Calculated properties

RuFe2LiO6 (space group R3, #146) by r²SCAN+rVV10 → total magnetic moment per atom 0.70 Bohr magnetons per atom
VCrBeB2 (space group P42/mnm) by r²SCAN → maximum on-site magnetic moment 1.49 Bohr magnetons, saturation magnetization 0.63 T, magnitude of the spin polarisation of the Fermi-level density of states 33 %, FM stabilisation energy against the most favourable competing order 48 meV per magnetic atom
K3V(O2)4 (space group I-42m) by HSE06 → computed band gap 3.06 eV
Ni2CuO3 (space group C2, #5) by r²SCAN+U → mean atomic volume 9.4 Å³ per atom
ReNF (space group Pnma) by r²SCAN → mass density 9.96 g/cc, atomization energy per atom 5.26 eV/atom, DOS at E_F 0.24 per eV per atom
Sr2Sn(Se4)(OH)6·6H2O (space group P-1, #2) by r²SCAN+rVV10 → computed direct band gap 0.92 eV
TlAs (space group P21/c, #14) by r²SCAN+rVV10 → mean atomic volume 27.8 Å³ per atom
Pm3Ac2S4 (space group P-3m1) by r²SCAN+rVV10 (remark: 4f moments left out) → total magnetic moment per atom 0.00 Bohr magnetons per atom